Computed values

amorphous Al2O3 with 7.2 OH per nm², trimethylaluminium adsorbed on a full inhibitor layer of acetic acid (bound by AcOH + OH* → C2H3O2* + H2O; 5.4 per nm²), 1.11 nm² cell
functional: r²SCAN+rVV10
remark: one patch of a glass that a learned potential made; the reference layer relaxed to a lower form; the slab has a lower form
shortest distance from the molecule's Al to an inhibitor's O: 1.93 angstrom
h(Al) of the precursor above the uppermost heavy atom of the unperturbed layer: 1.3 angstrom
Bader net charge of the adsorbate: 0.02 e